Computed values

zirconium(IV) selenide (P6_3mc), two-dimensional crystal, 3 layers / HSE06+D3 / average nearest-neighbour interatomic distance: 2.684 Å / distance between the outermost atomic planes: 15.99 Å / mean layer spacing: 6.428 Å
LaVO3, (100) film, about 8 Å thick, with Se for the outermost O / DFT (PBEsol) / average nearest-neighbour interatomic distance: 2.114 Å / distance between the outermost atomic planes: 9.138 Å / distance from a substituent to the closest unsubstituted atom of the slab: 2.425 Å
Ga2Al3P3Sb2 (Imm2), (010) facet, 10.1 Å film / HSE06 hybrid DFT / average nearest-neighbour interatomic distance: 2.417 Å / film thickness t from the outermost nuclear positions: 8.421 Å / closest atom–atom distance: 2.361 Å
Ba2Pt2Al (R-3m), (10-10) facet, 5.0 Å film / DFT (PBEsol) / average nearest-neighbour interatomic distance: 2.697 Å / closest atom–atom distance: 2.426 Å
Ti2SnN, (11-20) film, about 8 Å thick (on the ordered crystal's own axes), with Pb for the outermost Sn / DFT (PBEsol) / average nearest-neighbour interatomic distance: 2.213 Å / distance between the outermost atomic planes: 6.918 Å / distance from a substituent to the closest unsubstituted atom of the slab: 2.971 Å
caesium calcium bromide (Cmcm), (100) facet, 8.6 Å film / HSE06 hybrid DFT / average nearest-neighbour interatomic distance: 2.933 Å / film thickness t from the outermost nuclear positions: 7.462 Å / closest atom–atom distance: 2.711 Å
ScAgF4 (P2_1/c), (010) facet, 7.8 Å film / DFT (PBEsol) / average nearest-neighbour interatomic distance: 2.007 Å / film thickness t from the outermost nuclear positions: 6.966 Å / closest atom–atom distance: 1.904 Å
CuSnBiTe3 (P2_1/m), (010) facet, 8.5 Å film / DFT (PBEsol) / average nearest-neighbour interatomic distance: 2.743 Å / film thickness t from the outermost nuclear positions: 6.760 Å / closest atom–atom distance: 2.507 Å